DFT-PBEsol gives the band of the Hf-N stretch of N bonded to two C and Hf (mixed with the rock of CH3 bonded to N; symmetric N-C stretch of CH3 bonded to N; the higher in wavenumber of 2 such; one mode per cell) at the reacting site before the step O-Hf(C5H5)(NMe2)2* → O-HfH(C5H5)(NMe2)* + MeN=CH2 (earlier: HfCp(NMe2)3 binds at O-H and loses NMe2 as HNMe2) on Q³ α-cristobalite SiO2(101) surface (4.9 SiOH nm⁻²) (in-plane cell area of 1.6 nm²) (remark: not checked against measurements) an IR band intensity per simulation cell (electric field along the surface normal) of 0.6 km/mol.